Crystal; Symmetry; System; Method; Remark; Result
zinc blende aluminium arsenide; F-43m, no. 216; V(Al)-mediated Sn(Al) diffusion, path: the lowest for long-range travel, charge -2; PBEsol; "a rival form or path lies close; not checked against measurements"; "lowest principal value of the elastic dipole difference, saddle point minus orientation-averaged ground state (positive = expansive) -3.6 eV; ΔP_2 (ΔP_1 ≤ ΔP_2 ≤ ΔP_3), principal values of the saddle-point elastic dipole minus the orientation-averaged ground-state dipole, positive = expansive 0.1 eV; largest principal value of the saddle-point elastic dipole tensor relative to the orientationally averaged ground-state dipole tensor (positive for lattice expansion) 3.5 eV"
a-In-Zn-O (cation ratio In:Zn = 1:5); -; "O atom (bonded to 3 In and 1 Zn; 2.44 Å from the defect) at an O vacancy (charge +2; the missing O was bonded to 2 In and 2 Zn; nearest metals Zn at 2.3 Å, Zn at 2.4 Å, In at 2.4 Å, In at 2.7 Å and Zn at 2.9 Å)"; HSE06 on r2SCAN geometries; "such values missed their lab check; a learned potential made the glass"; ¹⁷O NMR quadrupolar coupling parameter C_Q -2.77 MHz
monoclinic ZrO2; P21/c; Nb on Zr's site next to interstitial H, charge +1, spin 1/2, about C1 symmetry, nucleus: H with 1 O at 0.98 Å and 1 Nb at 2.34 Å, part of the defect, 2.34 Å from the atom with the most spin; HSE06; -; "weakest principal component of the ¹H hyperfine interaction 10.2 MHz; ¹H A-tensor principal component of second-largest magnitude 11.1 MHz; largest-magnitude principal value of the ¹H hyperfine tensor 26.9 MHz"
initially bare monoclinic HfO2(-111), after adding 10.7 HF per nm²; -; one impact of a neutral 50 eV Ar atom, incident along the normal, on a line that passes 1.26 Å from H 0.3 Å below the top and 1.79 Å from F 0.2 Å below the top, slab at 0 K, depths below the host's highest atom, negative above it; r2SCAN molecular dynamics; "the total energy wasn't well conserved; one trajectory, not a mean"; "kinetic energy (KE) of the substrate atoms at a simulation time of 0.8 fs 0.00 eV; kinetic energy (KE) of the substrate atoms at a simulation time of 5 fs 0.00 eV; kinetic energy (KE) of the substrate atoms at a simulation time of 9.2 fs 0.01 eV; kinetic energy (KE) of the substrate atoms at a simulation time of 13.5 fs 0.19 eV; kinetic energy (KE) of the substrate atoms at a simulation time of 17.9 fs 1.51 eV; kinetic energy (KE) of the substrate atoms at a simulation time of 22.5 fs 3.84 eV"
reaction of AlH2(CH3) with H2 to form AlH3 and CH4 in the gas phase; -; -; ωB97X-D3(BJ); -; "length of the newly formed Al–H bond in the first product 1.59 Å; Mayer bond order of the new Al-H bond in the first product 0.95; Hirshfeld stockholder charge on the first product's aluminum atom 0.49 e; r(H–C) for the bond formed in the second product 1.10 Å; H-C Mayer BO (bond formed, product 2) 1.00"
alpha-gallium sesquioxide; -; C(O), q = +4, C displaced from the lattice site on relaxation, similar to a vacancy–interstitial complex; PBEsol (partly with r2SCAN force constants) + T-matrix; "not checked against measurements; the defect's scattering is probably a little low; a charged defect's resonance can depend on the cell's size"; lowest resonant phonon-scattering frequency, sharp or broad, from the scattering phase shifts 2.0 THz
elementary reaction SiH3CH3* → SiH2CH3* + H* on the Si-terminated (111) surface of C54-phase TiSi2 at a preadsorbed Ti coverage of 17.6 nm⁻²; -; lateral cell area: 1.36 nm²; r2SCAN+rVV10//rev-vdW-DF2; "the same calculation in rev-vdW-DF2 missed its lab check on clean surfaces' barriers; the program warned about an electronic state"; apparent activation barrier, referenced to the gas-phase reactant -2.32 eV
pre-reactive complex of H with Sb(N(CH3)2)3 ahead of the gas-phase abstraction to Sb(CH3NCH2)(N(CH3)2)2 + H2; -; calculated as a doublet; r2SCAN-D4//ωB97X-D3(BJ); not checked against measurements; relative enthalpy ΔH at 298 K (isolated reactants taken as zero) -59.4 kJ mol⁻¹
a-In-Zn-O (cation ratio In:Zn = 2:1); -; "O atom (bonded to 2 In; to 2 In and 1 Zn without the defect; 1.55 Å from the defect) at an O vacancy holding two H (charge +2; as one H on metal and a hydroxyl; the missing O was bonded to 2 In and 2 Zn; nearest metals Zn at 2.2 Å, In at 2.2 Å, Zn at 2.3 Å, In at 2.6 Å and In at 2.9 Å)"; HSE06 on r2SCAN geometries; "such values missed their lab check; a learned potential made the glass; includes a lasting rearrangement of the glass"; ¹⁷O NMR quadrupolar coupling parameter C_Q 4.75 MHz
CH3NH* dissociating to CH3* + NH* on Al/Cu-terminated θ-CuAl2 (101); -; -; rev-vdW-DF2; this method missed its lab check; transition-state energy relative to the adsorbed reactant 2.05 eV
hexagonal La2O3; P-3m1; Ge on La's site next to Ge on La's site, charge +1, spin 1/2, about C1 symmetry, nucleus: Ge with 3 O at 1.80 to 1.87 Å, part of the defect and with the most spin; r2SCAN on HSE06 geometries; "this charge is never the stable one; the isotropic part lacks core polarization"; "⁷³Ge isotropic HF parameter a -602 MHz; b(⁷³Ge) (hyperfine tensor with A∥ = a + 2b) -18.5 MHz"
amorphous In-Ga-Zn oxide (In:Ga:Zn = 1:3:2); -; hydroxyl's H at interstitial H (charge +1); r2SCAN; "such values missed their lab check, which had only other elements; a learned potential made the glass; some sites include a lasting rearrangement of the glass"; "avg. absolute ²H QCC (C_Q, 35 sites) 0.242 MHz; minimum magnitude of the ²H quadrupolar coupling constant C_Q over 35 sites 0.163 MHz; largest ²H NMR quadrupolar coupling magnitude C_Q in a set of 35 sites 0.297 MHz; ²H NQCC (C_Q) magnitude scatter (1σ, N = 35 sites) 0.040 MHz; mean ²H abs(C_Q), 3 sites whose O is bonded to 2 Ga 0.226 MHz; mean abs(C_Q) for ²H over the 5 sites whose O is coordinated to 1 Ga + 1 Zn 0.257 MHz"
3C-carborundum; F-43m, no. 216; Au(Si), μ_tot(q = 0) = 3 μB, μ_tot(q = -1) = 2 μB; HISS; "the spin is unsure; such values missed their lab check"; "PL band width W(0 K) for electron capture by the 0 state 0.31 eV; luminescence band width at 0 K for capture of a hole by the defect with charge -1 0.31 eV"
Si(100)-(2×1), with one H on each dimer atom, after adding 5.1 HCl per nm²; -; one impact of a neutral 25 eV Ar atom, incident along the normal, aimed at a point 0.1 Å from the highest Si atom, on a line that passes 1.65 Å from Cl 1.1 Å above the top and 0.10 Å from Si at the top, slab at 0 K; RPBE on r2SCAN geometries; "not checked against measurements; one trajectory, not a mean"; net energy change of the relaxed slab plus any departed species at rest, relative to the pristine slab and the free projectile 4.66 eV
buckled-dimer Si0.5Ge0.5(100)p(2×2) surface without adsorbates; -; C atom (bonded to 2 H and C, and to Ge of the surface) of intact adsorbed C2H4, surface concentration Γ = 0.82 nm⁻²; HSE06 ΔSCF on r2SCAN+rVV10 geometries; one random arrangement of the alloy; C 1s binding energy (referenced to the vacuum level of the adsorbate-free surface, calibrated to one measured line) 288.78 eV
α-cristobalite SiO2(101) with 4.9 single silanols per nm²; -; band of the symmetric C-H stretch of CH3 bonded to Si (3 modes per cell) at the reacting site before the step O-SiMe3* + SiH2(NEt2)2 → O-SiH2(NEt2)* + SiMe3(NEt2) (earlier: SiMe3(NMe2) binds at O-H and loses NMe2 as HNMe2), 1.6 nm² cell; PBEsol; not checked against measurements; integrated IR absorption intensity per cell, polarised along the surface normal 1.6 km/mol